Computed values

Calculations on rutile-type ZrO$_2$ with SevenNet-l3i5 (machine-learned potential) yield a relative energy (fluorite-type polymorph taken as zero) of -13.48 meV/atom.
Calculations on t-HfO$_2$ with DFT-PBE (remark: doubtful: it includes the strain energy of another functional's geometry) yield a relative energy (fluorite-type polymorph taken as zero) of -25.49 meV/atom.